Task: estimate the r2SCAN+rVV10 result for an F atom (in F3S; bonded to S; F-S 1.59 Å; one of 2 alike) of reacted SF4 (split into F3S (on O) and F (on Hf)) on hydroxylated (-111) surface of monoclinic HfO2 with 2.3 terminal and 2.3 bridging OH groups per nm² (adsorbed at an areal density of 0.76/nm²) (remark: other products may be lower).
Answer: height above the topmost non-hydrogen atom of the adsorbate-free surface 0.8 Å

Task: estimate the r2SCAN+rVV10 result for an N atom (bonded to 2 C and Ta, and to Ta of the surface; N-C 1.47 Å, N-Ta 2.49 Å, N-surface Ta 2.23 Å) of intact adsorbed Ta(NMe2)5 on clean c-TaN(100) with a distorted structure (adsorbed at an areal density of 0.65/nm²) (remark: the thin slab distorts; the surface is metastable, as it has a lower form; partly dissociated, with a bond stretched by over 18%).
Answer: height above the topmost non-hydrogen atom of the adsorbate-free surface 1.7 Å

Task: estimate the r2SCAN+rVV10 result for an F atom (in a molecule with no bond to the surface; bonded to C; F-C 1.35 Å; one of 2 alike) of intact adsorbed hexafluorobutadiene on amorphous Al2O3 bearing 7.2 OH groups per square nanometer (adsorbed at an areal density of 0.90/nm²) (remark: one small patch, and a learned potential made the glass; the surface is metastable, as it has a lower form).
Answer: height above the topmost non-hydrogen atom of the adsorbate-free surface 2.3 Å

Task: estimate the r2SCAN+rVV10 result for an F atom (in F5Mo; bonded to Mo; F-Mo 1.82 Å) of reacted MoF6 (split into F5Mo (on O and W) and F (on W)) on half-monolayer (2×1) phase of O in triply coordinated sites on W(110) (adsorbed at an areal density of 0.88/nm²) (remark: other products may be lower).
Answer: height above the topmost non-hydrogen atom of the adsorbate-free surface 2.6 Å